HISS gives an O vacancy near the interface of GeO2 on Ge(001) (model 2) (1.5 Å into the Ge from interface 1, total charge 0, reaction: Ge-Ge + H2 → Ge-H + H-Ge) (remark: one path at one site in one model; not checked against measurements) an initial-state energy, EIS, with the lone neutral site and H2 in the gas phase as the energy zero of 0.06 eV and an apparent activation energy relative to the separated neutral site and gas-phase H2 of 2.79 eV.